DFT results

r2SCAN predicts that RuBa₂RbO₅ [#71] has an electron m* (∥ a) of 1.6 m0, a c-axis electron effective mass of 30 m0 and an electron effective mass along b of 44 m0.

r2SCAN predicts that dicalcium diborate [#19] has an electron m* (∥ a) of 0.44 m0, an electron effective mass along b of 0.61 m0 and a c-axis electron effective mass of 0.66 m0.

r2SCAN+U predicts that strontium cobalt tungstate [#2] has an electron effective mass along a direction 7° from [100] of 1.5 m0, a me* at 31° from the (010) plane normal of 2.2 m0 and a conduction-band effective mass at 8° from the normal to the (001) plane of 4.3 m0.

r2SCAN predicts that Ta₄Ca₃O₁₂F₂ [#166] has a mn* parallel to the (001) plane of 1.1 m0 and a c-axis electron effective mass of 0.68 m0.

r2SCAN gives CdTl₂F₈ [#12] a me* (6° from [10−1]) of 0.41 m0, an electron effective mass along b of 0.44 m0 and a conduction-band effective mass at 20° from the normal to the (001) plane of 0.52 m0.

r2SCAN+rVV10 gives CaSr₃Br₆Cl₂ [#12] an electron effective mass along b of 0.40 m0, an electron effective mass at 2° from the normal to the bc plane of 0.42 m0 and an effective mass mn* for electrons 2° away from the c axis of 0.54 m0.

r2SCAN+U+rVV10 gives FeNaCl₅ [#15] an electron effective mass along a direction 3° from [100] of 4.6 m0, an electron effective mass along b of 13 m0 and a conduction-band effective mass at 3° from the normal to the (001) plane of 24 m0.

r2SCAN+rVV10 predicts that tantalum(V) fluoride [#62] has an electron effective mass along b of 1.4 m0.

r2SCAN predicts that TaGaCa₂O₆ [#12] has an electron effective mass along a direction 10° from [100] of 0.79 m0, an electron effective mass along b of 0.94 m0 and a conduction-band effective mass at 10° from the normal to the (001) plane of 0.96 m0.

r2SCAN+rVV10 gives Ca₃Fr₄Cl₁₀ [#139] a mn* parallel to the (001) plane of 0.41 m0 and a c-axis electron effective mass of 1.0 m0.

r2SCAN+rVV10 gives KRbGeSe₃ [#2] an effective mass mn* for electrons 10° away from the c axis of 0.68 m0, an electron effective mass at 13° from the normal to the bc plane of 1.5 m0 and an electron effective mass at 10° from the b axis of 2.3 m0.

r2SCAN predicts that ScBaLiF₆ [#163] has a mn* parallel to the (001) plane of 37 m0.